Calculations on interstitial F in Ti [P63/mmc, #194] (lowest-energy site, F coordinated by 6 Ti, relative to gas-phase F2) with r²SCAN+rVV10 on rescaled r²SCAN geometries (remark: not checked against measurements) yield a dissolution energy neglecting zero-point vibrations of -4.07 eV and a solution energy including r2SCAN zero-point energy of -4.04 eV.
With transition-state theory on r²SCAN+rVV10, we obtain for MoO2Cl2 adsorbed on a full inhibitor layer of butylphosphonic acid (bound by BuPO3H2 + OH* → PC4H10O3* + H2O; 0.7 per nm²) on methylated amorphous SiO2 (a model of SiOCH), with 2.8 Si-CH3 and 1.4 OH per nm² (1.45 nm² cell, gas at 10 Pa) (remark: not checked against measurements; one patch of a glass that a learned potential made; the slab may have a lower form; with estimated vibrations) a log10 of the fractional coverage of physisorbed or chemisorbed intact molecules in equilibrium with the gas at 400 °C, not counting reactions of -7.4.
With harmonic transition-state theory on r²SCAN+rVV10//rev-vdW-DF2, we obtain for the reaction HI* + O* → OH* + I* on Al/Ir-terminated IrAl(110) (remark: the same calculation in rev-vdW-DF2 missed its lab check on barriers) a log10 of the forward reaction rate per site in s⁻¹ at unit coverages and 200 °C of 13.0, a log10 of the forward reaction rate per site in s⁻¹ at unit coverages and 300 °C of 13.1, a log10 of the forward reaction rate per site in s⁻¹ at unit coverages and 400 °C of 13.1 and a log10(k_rev/s⁻¹) at 300 °C, per site at unit coverages of 0.7.
With RPBE//rev-vdW-DF2, we obtain for the reaction Mo((CH3)3CN)2(N(CH3)2)2* → Mo(CH3C(CH2)(CH3)N)((CH3)3CN)(N(CH3)2)2* + H* on Mo(111) an activation energy (Ea) relative to the adsorbed reactant state of 0.60 eV and a transition-state energy relative to the gas-phase reactant of 0.26 eV.
With LAK, we obtain for NiSi [Pmmn, #59] (r2SCAN-optimized geometry with lattice parameters a < b < c) a (ρ₀λ)_a, constant mean free path of 14.9 ×10⁻¹⁶ Ω m², a resistivity–mean free path product for transport along b, constant-λ approximation of 16.6 ×10⁻¹⁶ Ω m², a ρ₀λ product along c (constant mean free path approximation) of 11.3 ×10⁻¹⁶ Ω m² and a constant-mean-free-path ρλ (harmonic mean over the three principal axes) of 13.9 ×10⁻¹⁶ Ω m².
With r²SCAN-D4//PBE0-D3(BJ), we obtain for the gas-phase reaction Ni(dmamp)2 + HF → NiF(dmamp) + Hdmamp (dmamp: 1-dimethylamino-2-methyl-2-propoxo) (remark: not checked against measurements; a ground state's spin is unsure; the program warned about an electronic state) an enthalpy change of the reaction at 298 K of 59.1 kJ/mol.
Calculations on a Ga atom (neighbours O at 1.80, 1.86 and 1.88 Å; H at 1.65 Å; nearest metal Zn at 2.99 Å; 1.65 Å from the defect) at an O vacancy holding one H (charge +1; as H on metal; the missing O was bonded to 2 Ga and 1 Zn; nearest metals Ga at 1.7 Å, Ga at 1.8 Å, Zn at 3.4 Å, Ga at 3.9 Å and In at 3.9 Å) in amorphous InGaZnO4 of low density (5.24 g/cm³) with r2SCAN (remark: such values missed their lab check; a learned potential made the glass) yield a NQCC C_Q for Ga-71 of 13.9 MHz and a quadrupolar asymmetry of 0.72.
Calculations on the aqueous cleavage of the Ga-O bond of [Ga(OH)3-OSi(OH)3]⁻ (a cluster model of a silicate of Ga) by H2O2 (keeping its O-O bond) (3 extra explicit H2O, [etchant] = 1 M, incoming ligand coordinates to the metal first) with r²SCAN-D4/SMD//B3LYP-D4 (remark: this method missed its lab check; includes the metal's uptake of water; the metal may hold too few waters; forms with a further bridge, which can be much lower, were left out) yield a free energy of the pre-reaction complex with respect to the isolated reactants at 25 °C of -12.4 kJ/mol, a Gibbs free energy of the first transition state (Ga-O bond formation and H transfer) relative to the separated reactants at 25 °C of 40.6 kJ/mol, a ΔG(INT1) at 25 °C relative to separated reactants (scissile bond intact, incoming non-water ligand coordinated to the metal) of -6.7 kJ/mol, a ΔG‡ of TS2 (2 H transfers) measured from the separated reactants at 25 °C of 37.0 kJ/mol, a G(INT2) − G(separated reactants) at 25 °C (bond intact, new non-aqua ligand on the metal) of 21.6 kJ/mol and a relative Gibbs energy of TS3 (Ga-O scission, 25 °C, separated reactants = 0) of 29.1 kJ/mol.
Calculations on interstitial Pt in B-Ta2O5 [C2/c] with r²SCAN with HSE06 band edges (remark: a lower state may be missing; a further charge may be stable) yield a minimum stable charge state of 0.00 e.
With r²SCAN with HSE06 band edges, we obtain for As substituting for O in alpha-quartz GeO2 [P3121, #152] (remark: this method missed its lab check on levels) a ZPL (h⁺ capture at q = -1) of 4.37 eV, a dFC (hole capture, initial charge state -1) of 1.16 eV, a mean phonon energy ħω for hole capture at q = -1 of 48 meV, a lower bound to the Huang-Rhys S factor for hole capture at a centre in charge state -1 of 24.2, a classical energy barrier for hole capture by multiphonon emission at charge -1 of 2.22 eV and a luminescence band width at 300 K for capture of a hole by the defect with charge -1 of 0.65 eV.
Calculations on a stack of pseudomorphic In0.5Al0.5As on In0.5Ga0.5As(001) (interface 1) with r2SCAN (remark: the alloy is an ordered stand-in; the same calculation in HSE06 missed its lab check) yield a valence band offset (VBM of In0.5Ga0.5As less that of In0.5Al0.5As) of 0.22 eV.
With ωB97M-V without VV10//ωB97X-D3(BJ), we obtain for gaseous RhCl(PF3)2 (name: chlorobis(trifluorophosphine)rhodium) (remark: not checked against measurements) an orientationally averaged static electronic polarizability of 14.4 Å³.
Calculations on Mg-Zr co-doped wurtzite GaN with 25% Mg and 25% Zr on the cation sites (fully relaxed Ga24Mg12Zr12N48 supercell, one special quasi-random structure) with r²SCAN+rVV10 yield a Ga effective coordination number of 3.9, an average bond length lav of Ga of 1.960 angstrom, a Mg effective coordination number of 3.9, an average bond length lav of Mg of 2.076 angstrom, a Zr effective coordination number of 3.9 and an average bond length lav of Zr of 2.070 angstrom.
Calculations on an O atom (bonded to 4 In; 3.89 Å from the defect) at interstitial H (charge -1; as H on metal; nearest metals Ga at 1.6 Å, In at 1.8 Å, Ga at 3.3 Å, In at 3.3 Å and In at 3.5 Å) in amorphous In-Ga oxide (In:Ga = 1:1) with r2SCAN (remark: not checked against measurements; a learned potential made the glass; usually not the lowest form at this charge; includes a lasting rearrangement of the glass; without the cell's charged background, about 0.2 eV higher per unit of positive charge; with the core hole its sign may differ) yield an O 1s binding energy shift without final-state effects, relative to the O average in the defect-free film of 0.00 eV and a change in the atom's initial-state O 1s binding energy on introducing the defect of -0.03 eV.
With PBE0-D3(BJ)/SMD//B3LYP-D4, we obtain for the aqueous cleavage of the Si-N bond of Si(NHSiH3)2(NH2)-NHSiH3 (a cluster model of silicon nitride) by HF with H3O⁺ (3 further explicit waters, etchant at 1 mol/L, its parts already together, associative path) (remark: this method missed its lab check; in ωB97M-V/SMD it lies below a neighboring minimum, so is no barrier from that side) a ΔG of TS2 vs. separated reactants (H transfer, 25 °C) of -53.7 kJ/mol.
With HSE06 + one-dimensional multiphonon theory, we obtain for a vacant O site in A-La2O3 (at the O site with 6 La neighbors (average distance 2.73 Å), spin moment 1 μB in the +1 charge state and 0 μB in the 0 charge state) (remark: other routes probably dominate; such values missed their lab check badly, and real capture can be far faster) a σn (direct multiphonon, 300 K, q = +1) of 1.9e-15 cm², a σn (direct multiphonon, 150 K, q = +1) of 2.1e-15 cm², a σn (direct multiphonon, 450 K, q = +1) of 2.1e-15 cm², a direct multiphonon rate coefficient for electron capture at T = 300 K into the defect with initial charge q = +1 of 2.2e-08 cm³/s and an apparent activation energy for thermally activated electron capture, from σn(T) near 300 K, capture at charge +1 of 0.00 eV.
Calculations on the aqueous conversion of [Fe(C6H5O7)(H2O)3] (octahedral, sextet, ligand bound by 1 alcohol O and 2 carboxyl O, protonated at carboxyl O) to [Fe(C6H6O7)(OH)(H2O)2] (octahedral, sextet, ligand bound by 1 alcohol OH and 2 carboxyl O, protonated at carboxyl O and coordinated alcohol O) (balanced by liquid water; ligand, in any protonation state: citrate) with r²SCAN-D4/SMD//B3LYP-D4 with no outer waters (remark: not checked against measurements) yield a Gibbs energy change under standard-state conditions at 25 °C of 18.7 kJ/mol.
With r2SCAN, we obtain for a Ga atom (neighbours O at 1.82, 1.82, 1.86 and 1.88 Å; nearest metal Ga at 2.99 Å; 4.59 Å from the defect) at an O vacancy (charge +1; the missing O was bonded to 1 In, 1 Ga and 1 Zn; nearest metals Ga at 1.6 Å, In at 2.0 Å, Zn at 2.4 Å, Zn at 3.2 Å and Zn at 3.3 Å) in amorphous In-Ga-Zn-O (In:Ga:Zn = 1:1:2) (remark: not checked against measurements; a learned potential made the glass; this method's Ga and In couplings were 30 to 70% too small in two measured radicals; the isotropic part lacks core polarization; this form is never the stable one in HSE06) a ⁶⁹Ga isotropic hyperfine coupling constant of 26.1 MHz, a ⁶⁹Ga principal hyperfine coupling (smallest in magnitude) of 24.7 MHz, a ⁶⁹Ga hyperfine principal value (intermediate in magnitude) of 25.5 MHz and a gallium-69 principal hyperfine parameter A of largest magnitude of 28.2 MHz.
With LAK + Boltzmann transport, we obtain for hcp Ru(10-10) with an ordered adlayer of one H atom per primitive surface cell (cut with its top layer 0.78 Å above the next, primitive surface cell) (remark: the same calculation in r2SCAN missed its lab check; the layer's order was imposed; the layer has no moiré or disorder to scatter from) a diffuse scattering fraction 1 - p (0 for specular scattering) of 0.366, a Δρ·d per surface, thick-film limit, averaged over current directions of 2.47 μΩ cm nm, a one surface's contribution to (ρ − ρ0)d in a thick film with current along [1-210] of 2.78 μΩ cm nm and a one surface's contribution to (ρ − ρ0)d in a thick film with current along [0001] of 2.17 μΩ cm nm.
Calculations on SiH3(NMe2) adsorbed on Ge(100)-(2×1), with one Cl on each dimer atom (coverage 0.78 per nm², reacted: split into SiC2H8NCl (with Cl from the surface, unbound) and H (on Ge), 1 Si-H bond opened) with rev-vdW-DF2//r²SCAN+rVV10 (remark: not checked against measurements; other products may be lower) yield a reactive chemisorption energy, gas-phase reference (negative = exothermic) of -0.80 eV.
With rev-vdW-DF2//r²SCAN+rVV10, we obtain for O-adsorbed W(110) (θ = 3.5 O/nm², initially adsorbate-free surface) (lateral cell area of 0.85 nm²) (remark: r2SCAN+rVV10 missed its lab check on level shifts) an electron work function of 4.97 eV and a work function change relative to the unmodified surface of -0.03 eV.
With B2GP-PLYP-D3(BJ)//ωB97X-D3(BJ), we obtain for the gas-phase dissociative electron attachment e⁻ + InMe2(SiCl3) → InMe(SiCl3)⁻ + CH3 (remark: not checked against measurements) a 0 K thermochemical threshold energy of 0.16 eV.
With transition-state theory on r²SCAN+rVV10 (no better than guessing on published processes), we obtain for the initial uptake of trichloro(cyclopentadienyl)hafnium with no inhibitor on W native oxide (a-WO3 model, OH coverage 4.1 nm⁻²) versus a-SiO2 (OH coverage 4.1 nm⁻²) (at 10 Pa precursor) (remark: this method missed its lab check on sticking probabilities; first steps on ideal surfaces, not a film's selectivity; one patch of a glass that a learned potential made; the slab has a lower form; this approach missed its lab check on selectivity; uptake on SiO2 may be too low) a log10 of the uptake rate ratio, surface-oxidized W versus SiO2, 150 °C of 1.1, a log10 of the uptake rate ratio, surface-oxidized W versus SiO2, 250 °C of 1.3 and a log10 of the uptake rate ratio, surface-oxidized W versus SiO2, 350 °C of 1.1.
Calculations on L12 AgPt3 with r2SCAN (remark: not checked against measurements) yield a squared free-carrier (Drude) plasma energy of 43.0 eV².
Calculations on gaseous SiCl3(NMe2) (name: trichloro(dimethylamino)silane) with ωB97M-V without VV10//ωB97X-D3(BJ) yield a permanent dipole moment of 2.48 D.
With PBEsol, we obtain for a single Fe atom adsorbed on Si(111) with a monolayer of H (one atop each top-layer Si atom) (surface reactions not excluded) (remark: the same calculation in r2SCAN+rVV10 missed its lab check; it reacts with the surface, and a lower structure may well be missing) an Eb = E_slab + E_atom − E_slab+atom of 3.73 eV.
With detailed balance with unit sticking on optB88-vdW//rev-vdW-DF2, we obtain for EtCpH adsorbed on Al/Ni-terminated NiAl(110) (EtCpH: 1-ethylcyclopentadiene) (remark: the same calculation in rev-vdW-DF2 missed its lab check on binding energies) a log10 of the rate constant for desorption in s⁻¹ at 200 °C of 10.0, a log10 of the rate constant for desorption in s⁻¹ at 300 °C of 11.3 and a log10 of the rate constant for desorption in s⁻¹ at 400 °C of 12.2.
With LAK on r²SCAN geometries, we obtain for a metal with a share of the trapped electrons at an O vacancy (charge 0) in amorphous In-Ga-Zn oxide (In:Ga:Zn = 1:3:6) (remark: such values missed their lab check; a learned potential made the glass; some sites may ionize in a larger cell; some sites include a lasting rearrangement of the glass) an average magnitude of C_Q(⁷¹Ga) over 19 such Ga sites of 22.2 MHz, a smallest absolute ⁷¹Ga NQCC (C_Q) across 19 sites where that atom is Ga of 5.3 MHz, an upper end of the range of unsigned ⁷¹Ga quadrupole couplings C_Q at 19 such gallium sites of 56.4 MHz and a 1σ dispersion of the absolute quadrupole coupling constant C_Q of gallium-71 over 19 sites occupied by gallium of 10.9 MHz.
With HISS, we obtain for an unsaturated Si bond with three Si back-bonds near the SiO2/Si0.75Ge0.25(001) interface, Si0.75Ge0.25 being strained to Si (0.8 Å into the Si0.75Ge0.25 from interface 2, total charge 0, reaction: Si-H → bare Si + H in a nearby bond) (remark: one path at one site in one model; the products have a lower arrangement; the same calculation in HSE06 missed its lab check) a reaction energy (negative = exothermic) of 2.10 eV.
Calculations on the isolated neutral Ni–Lu diatomic system (lowest-energy electronic solution found, head-on encounter, energy as ECM) with scalar-relativistic Hartree-Fock (remark: not checked against measurements) yield a r_min(E = 10 eV) of 1.602 angstrom, a r_min(E = 30 eV) of 1.314 angstrom, a r_min(E = 100 eV) of 1.056 angstrom, a r_min(E = 300 eV) of 0.843 angstrom, a r_min(E = 1000 eV) of 0.639 angstrom and a r_min(E = 3000 eV) of 0.4648 angstrom.
With harmonic transition-state theory on r²SCAN+rVV10//rev-vdW-DF2, we obtain for the surface step AlH2(N(CH3)3)* → AlH(N(CH3)3)* + H* on the Al-terminated Al3Ta(110) surface (remark: the same calculation in rev-vdW-DF2 missed its lab check on barriers; the saddle is mainly another motion than the bond's breaking) a log10(k1/s⁻¹), forward step, T = 200 °C of 6.0, a log10(k1/s⁻¹), forward step, T = 300 °C of 7.4 and a log10(k1/s⁻¹), forward step, T = 400 °C of 8.3.
With LDA on r²SCAN geometries, we obtain for slip by 1/2[110] on (001) in TiC [Fm-3m, #225] (remark: not checked against measurements) a γus (normal relaxation only) of 3337 mJ/m².